Calculated properties

CrK2FrO4 (I-42m), neutral missing Cr atom (v_Cr), periodic cell with 32 atoms by DFT (r2SCAN) => mean outward displacement of first-shell atoms from the defect site 0.218 Å, largest host-atom relaxation distance 1.969 Å
ordered W0.25Mo0.75SSe (P-6m2), neutral missing Mo atom (v_Mo) (next to 3 S and 3 Se), periodic cell with 36 atoms by r2SCAN+D3(BJ) => mean outward displacement of first-shell atoms from the defect site 0.017 Å, largest host-atom relaxation distance 0.149 Å
ordered Ga0.75Al0.25P0.5Sb0.5 (Cmm2), neutral missing Ga atom (v_Ga) (site 1 of 2), periodic cell with 32 atoms by DFT (r2SCAN) => mean outward displacement of first-shell atoms from the defect site -0.221 Å, largest host-atom relaxation distance 0.492 Å
KLiZnTe2 (I-4m2), neutral K vacancy, 25-atom cell by DFT (r2SCAN) => mean outward displacement of first-shell atoms from the defect site 0.022 Å, largest host-atom relaxation distance 0.147 Å